DFT (PBE) predicts that the (112̄0) surface of ZnGeN₂ (zinc germanium dinitride) (P3m1) (4.8 Å thick film) has an electron affinity χ of 5.1 eV. SCAN gives the (1 0 0) surface of AlGaInAs₃ (Imm2) (8.2 Å thick film) an electron affinity χ of 4.0 eV. optB88-vdW gives the (112̄0) surface of YAlO₃ (yttrium monoaluminate) (R3̄c) (10.5 Å thick film) an electron affinity χ of 2.5 eV. WC gives the (1 0 0) surface of θ-aluminum(III) oxide (C2/m) (5.8 Å thick film) an electron affinity χ of 3.0 eV. In experiments on Al2O3 (phase not stated), the electron affinity is 1.35 eV.